Simulation summary

wurtzite GaN with Be on 4.17% of the cation sites and Ti on 4.17% of the cation sites, stress-free, one quasi-random Ga44Be2Ti2N48 cell, single domain by r²SCAN+rVV10 (remark: not checked against measurements) => piezoelectric tensor element e33 0.77 C/m2, piezoelectric tensor element e31 -0.39 C/m2, piezoelectric tensor element e15 -0.26 C/m2, clamped-film piezoelectric coefficient e31,f -0.59 C/m2
S vacancy near the interface of amorphous SiO2 on one-layer MoS2, 1.5 Å into the monolayer MoS2 from interface 1, total charge 0, reaction: the S vacancy + H2 → 2 H on its cations by HSE06+D3(BJ) (remark: one path at one site in one model; not checked against measurements) => initial-state energy relative to the isolated neutral site and gas-phase H2 -0.17 eV, energy of the reaction-path end point relative to the neutral site and H2 at infinite separation -0.55 eV
amorphous In-Zn oxide (In:Zn = 1:1), In atom (neighbours O at 2.07, 2.11, 2.12, 2.18 and 2.52 Å; nearest metal In at 3.10 Å; 2.43 Å from the defect) at an O vacancy (charge +1; the missing O was bonded to 4 In; nearest metals In at 2.1 Å, In at 2.3 Å, In at 2.4 Å, In at 2.4 Å and Zn at 3.3 Å) by LAK on r²SCAN geometries (remark: not checked against measurements; a learned potential made the glass; it may ionize in a larger cell; the isotropic part lacks core polarization; this form is never the stable one in HSE06) => ¹¹⁵In hyperfine tensor average (Axx + Ayy + Azz)/3 169 MHz, ¹¹⁵In hyperfine interaction along the principal axis of weakest coupling 164 MHz, principal value of A(¹¹⁵In) with the second-largest magnitude 165 MHz, principal value of A(¹¹⁵In) with the largest magnitude 177 MHz
the gas-phase reaction CoCp(cod) + NH3 → Co(NH2)(cod) + CpH, cod: 1,5-cyclooctadiene by ωB97M-V//PBE0-D3(BJ) (remark: not checked against measurements; unsure, as CCSD(T) disagrees; a ground state's spin is unsure) => ΔH_298K for the reaction 161.1 kJ/mol, Gibbs energy change on reaction at 298 K and 1 bar 141 kJ/mol, Gibbs energy change on reaction at 500 K and 1 bar 127 kJ/mol, Gibbs energy change on reaction at 700 K and 1 bar 114 kJ/mol
α-aluminum(III) oxide [R-3c, No. 167], chlorine–chlorine defect pair (Cl_O–Cl_O), charge 0, atom: Cl with 3 Al at 2.12 to 2.30 Å, 1 Cl at 2.66 Å and 4 O at 2.67 to 2.72 Å, part of the defect by HSE06 ΔSCF on r²SCAN geometries (remark: such values missed their lab check, which had only other elements) => Cl 2p core-level binding energy shift relative to substitutional Cl on the O site in charge state +1 -1.11 eV
clean ruthenium (0001) surface, reaction Ru(tmm)(CO)3 → C7H5O3Ru* + H* (by C-H scission; Ru(tmm)(CO)3 = tricarbonyl(trimethylenemethane)ruthenium) at a full inhibitor layer of benzaldehyde (bound by benzaldehyde → C7H5O* + ½ H2; 2.5 per nm²), supercell area of 1.57 nm² by rev-vdW-DF2//r²SCAN+rVV10 (remark: not checked against measurements; the inhibitors move aside, over an unknown barrier) => transition-state energy relative to the separated reactants 1.57 eV, reaction barrier from the adsorbed state 2.18 eV, ΔETS = ETS(with inhibitor) − ETS(without inhibitor), best site on each surface 4.60 eV, reaction energy to the adsorbed products, relative to the separated reactants 0.96 eV
Er-doped polar orthorhombic HfO2 (Pca2₁) with Er on 18.8% of cation sites and charge-compensating vacancies on 4.69% of O sites, σ = 0, Hf26Er6O61 SQS (one configuration), monodomain, direction 1 = longest axis, direction 3 = +P defined from the fluorite structure by r²SCAN+rVV10 (remark: not checked against measurements; the polar phase is strongly distorted) => elastic constant C44 75 GPa, elastic constant C55 61 GPa, elastic constant C66 85 GPa
missing oxygen atom in amorphous In-Ga-Zn oxide with In, Ga and Zn in the atomic ratio 5:1:6, mean over sites, Fermi level at the conduction band minimum, against ½O2 by HISS (remark: a learned potential made the glass; not checked against measurements) => E^f (q = +2) 3.80 eV
asymmetric 44.4° grain boundary (1 -11 5)/(-1 -1 1) (Σ21) in fcc Al by r2SCAN => radius of the largest empty sphere, measured to the nearest nucleus 2.23 Å
isolated slab with 2 metal-atom layers built from bulk ferroelectric Pca21 HfO2 in the (111) orientation, polar axis along c, 4 H2O adsorbed on each surface and 1 H⁺ transferred from the positive to the negative surface per 45 Å² cell by r²SCAN on r²SCAN+rVV10 geometries (remark: not checked against measurements; some molecules are loosely bound and turn easily; sensitive to the arrangement of H) => vacuum level offset ΔE_vac (positive polar face minus negative polar face) 1.02 eV
Σ5 (430)/(100)[001] asymmetric tilt grain boundary in fluorite CoSi2 by PBEsol + Landauer transport (remark: the same calculation in r2SCAN missed its lab check on pure metals' clean boundaries; its magnetic state is unsure) => spin-up channel area-specific resistance 4.99 fΩ m², specific resistance for spin-down electrons 5.04 fΩ m²
amorphous In-Ga-Zn-O (In:Ga:Zn = 4:2:3), O atom (bonded to 2 Ga and 1 Zn; 2.48 Å from the defect) at an O vacancy (charge +2; the missing O was bonded to 2 In and 1 Ga; nearest metals In at 2.3 Å, In at 2.3 Å, Ga at 2.4 Å, Zn at 2.6 Å and Zn at 3.4 Å) by r2SCAN (remark: such values missed their lab check; a learned potential made the glass) => ¹⁷O quadrupole coupling constant (C_Q) 4.11 MHz, EFG asymmetry parameter η 0.46
gas-phase reaction between ZnCl2 and atomic H yielding ZnCl and HCl by abstraction by transition-state theory with Eckart tunneling on PW6B95-D3(BJ)//ωB97X-D3(BJ) => common logarithm of the high-pressure limiting rate coefficient in cm³ molecule⁻¹ s⁻¹ at 100 °C -12.7, common logarithm of the high-pressure limiting rate coefficient in cm³ molecule⁻¹ s⁻¹ at 200 °C -12.0, common logarithm of the high-pressure limiting rate coefficient in cm³ molecule⁻¹ s⁻¹ at 300 °C -11.6, common logarithm of the high-pressure limiting rate coefficient in cm³ molecule⁻¹ s⁻¹ at 400 °C -11.3
gaseous BMe(NSi2H6), name: (disilylamido)(methyl)boron by ωB97M-V//ωB97X-D3(BJ) (remark: not checked against measurements) => ionization energy (adiabatic) 5.31 eV
gaseous InMe(dmp), name: (3-dimethylaminopropyl)(methyl)indium by ωB97X-D3(BJ) => net atomic charge of indium in the Hirshfeld scheme 0.24 e, net Hirshfeld charge on the Me ligand -0.23 e, Hirshfeld charge on the 3-dimethylaminopropyl ligand -0.01 e, Hirshfeld spin population ρ_spin(In) 0.71, Hirshfeld spin on the Me ligand 0.12, Hirshfeld spin population on the 3-dimethylaminopropyl ligand 0.17
gas-phase silylation Ru(CH3)Cp(CO)2 + Si2H6 → Ru(SiH3)Cp(CO)2 + SiH3CH3 by transition-state theory with Eckart tunneling on ωB97M-V//ωB97X-D3(BJ) (remark: not checked against measurements; part of the path wasn't followed, so the barrier may be higher) => common logarithm of the high-pressure limiting rate coefficient in cm³ molecule⁻¹ s⁻¹ at 100 °C -36.8, common logarithm of the high-pressure limiting rate coefficient in cm³ molecule⁻¹ s⁻¹ at 200 °C -32.2, common logarithm of the high-pressure limiting rate coefficient in cm³ molecule⁻¹ s⁻¹ at 300 °C -29.3, common logarithm of the high-pressure limiting rate coefficient in cm³ molecule⁻¹ s⁻¹ at 400 °C -27.1
dissociative electron capture by gaseous AlOCl to give AlCl + O⁻ by ωB97M-V//ωB97X-D3(BJ) (remark: not checked against measurements) => reaction threshold energy from thermochemistry at 0 K 2.70 eV
the aqueous equilibrium [MoF(OH)3(H2O)2] ⇌ [MoF(OH)4(H2O)]⁻ + H⁺ by r²SCAN-D4/SMD//B3LYP-D4 with 12 explicit outer waters (remark: the same calculation in ωB97M-V/SMD missed its lab check; the method's mean absolute error on like measurements is 2.6 log units) => pK_a at 25 °C 4.8
β-Si3N4 (0001) with surface densities of 6.0 nm⁻² for NH2 and 6.0 nm⁻² for NH, N atom (in C2H9N2Si; bonded to 2 H and Si) of the adsorbed product of the step N-SiH(NMe2)2* + NH3 → N-SiH(NH2)(NMe2)* + HNMe2 (earlier: SiH(NMe2)3 binds at N-H and loses NMe2 as HNMe2), coverage 0.67 × 10¹⁴ cm⁻² by PBEsol ΔSCF on r²SCAN+rVV10 geometries (remark: not checked against measurements; the product may have lower forms) => N 1s chemical shift referenced to the nitrogen atom bonded to 3 H in the free NH3 molecule -2.78 eV
gas-phase reaction between AlH(CH3)2 and atomic H yielding AlH(CH2)(CH3) and H2 by abstraction by ωB97X-D3(BJ) => Hirshfeld partial charge on the Al atom of the first product 0.52 e, interatomic distance for the second product's new H-H bond 0.76 Å, MBO(H–H) for the new bond in product 2 1.00
Si4O5N2/Si(001), Si dangling bond (backed by three Si, a model of the Pb1 centre) with added SH near the interface, 1.1 angstroms inside the silicon from interface 2 by TASK (remark: one site in one model; one charge is only metastable; a lower structure may be missing; the passivant also bonds to other atoms; the same calculation in HSE06 missed its lab check) => (+2/+1) charge transition level above the Si VBM -0.59 eV
gaseous AlMe2(hfac), name: (hexafluoroacetylacetonato)dimethylaluminium by ωB97M-V without VV10//ωB97X-D3(BJ) => permanent dipole moment 1.27 D
clean molybdenum (110) surface, MoO2Cl2 adsorbed on a full inhibitor layer of C6H6 (bound by C6H6 → C6H5* + ½ H2; 2.6 per nm²), less one molecule per cell,, supercell area of 1.54 nm² by optB88-vdW//r²SCAN+rVV10 (remark: not checked against measurements) => adsorption energy for molecular (undissociated) adsorption, negative if favourable -5.08 eV
reaction Si3H8* → SiH3SiH2* + SiH3* on Ru/Si-terminated CsCl-type RuSi(110) by rev-vdW-DF2 (remark: this method missed its lab check; the barrier may be too low, as DFT didn't follow the whole path; it probably has a faster way to split) => transition-state energy referenced to the vapour-phase reactant -2.69 eV
a shorted capacitor of tetragonal (P4mm) KNbO3 (001) between Co-ended CoAl(001) electrodes, 17 cation planes thick, ending in NbO2, CsCl-type CoAl strained to fit the film, abrupt single-domain model by PBEsol on r²SCAN+rVV10 geometries (remark: not checked against measurements; sensitive to the k-mesh; carriers spilled into the film in r2SCAN+rVV10, so barriers and fields reflect a pinned band edge, not the interface) => E⊥ in the film (normal to the film plane, negative if opposing P) -2.2 MV/cm
reaction 3 RhCp(CO)2(g) + 2 Si2H6(g) → Rh3Si4(s) + 3 CpH(g) + 6 CO(g) + 9/2 H2(g) by CCSD(T) with measured sublimation enthalpies and rev-vdW-DF2's formation energy of the solid => heat of reaction at 298 K (ΔH) -4.14 eV
V_O in a stack of (010) m-HfO2 between (001) TiN electrodes, interface 2, m-HfO2 side, 4.4 Å from the electrode's surface plane, site bonded to 4 Hf, 9.4×10¹³ /cm² by HSE06 (remark: one site in one model) => electrons donated by the defect to the electrode (Bader) 0.01, shortest Hf–Hf interatomic distance across the vacancy 3.08 Å
amorphous In-Ga-Zn-O (In:Ga:Zn = 5:1:3), O atom (bonded to 3 In; 2.62 Å from the defect) at an O vacancy holding one H (charge +1; as H on metal; the missing O was bonded to 3 In and 1 Zn; nearest metals Zn at 1.6 Å, In at 2.1 Å, In at 2.6 Å, Zn at 3.0 Å and In at 3.0 Å) by HSE06 on r²SCAN geometries (remark: such values missed their lab check; a learned potential made the glass) => ¹⁷O quadrupole coupling constant (C_Q) 4.52 MHz
amorphous SiO2 with 4.1 Si-CH3 per nm², C atom (in a molecule with no bond to the surface; bonded to 2 C and Si) of intact adsorbed SiPh(OMe)3, coverage 0.69 per nm² by r²SCAN+rVV10 (remark: one small patch, and a learned potential made the glass) => d(C–C) 1.40 Å, d(C–Si) 1.85 Å, height z (z = 0 at the top heavy atom of the adsorbate-free surface) 0.2 Å
C2H4_ad → 2 CH2_ad on Al/Rh-terminated RhAl(110) by r²SCAN+rVV10//rev-vdW-DF2 (remark: not checked against measurements) => ΔE_rxn (species adsorbed separately) 1.33 eV
aluminium nitride, phosphorus replacing aluminum, charge -1, spin 1/2, about Cs symmetry, nucleus: N with 1 P at 1.77 Å and 3 Al at 1.88 to 1.95 Å, 1.77 Å from the atom with the most spin, mean of 2 alike by PBEsol on HSE06 geometries (remark: this charge is never the stable one) => isotropic part of the nitrogen-14 hyperfine tensor -0.30 MHz, b(¹⁴N) in A∥ = a + 2b 2.34 MHz, CQ(¹⁴N) 1.75 MHz, ∫(ρ↑ − ρ↓) dV over the atom's Voronoi cell 0.051 electrons
gaseous AlCl3(CO), name: carbonyltrichloroaluminium by ωB97M-V without VV10//ωB97X-D3(BJ) (remark: not checked against measurements) => static electronic polarizability (αxx + αyy + αzz)/3 11.5 Å3